Simulation summary

Al₂Co₄NbTi [P4/mmm] | rSCAN (remark: doubtful: it includes the strain energy of another functional's geometry) | mixing energy relative to TiCo₂Al and NbCo₂Al in the Fm-3m structure 5.160 meV per atom